Task: estimate the DFT (r2SCAN) result for an unsupported nanowire of diameter 1.04 nm with its axis along [110], made of W [#229] (24 atoms in one repeat length) (remark: magnetic here, unlike the bulk, perhaps spuriously; another spin state competes; another spin state is nearly tied, and may conduct very differently).
Answer: min. on-site moment μ$_{min}$ (negative if antiparallel to μ$_{max}$) -0.12 μB and net magnetic moment per 24-atom cell (sum of atomic moments) 0.25 μB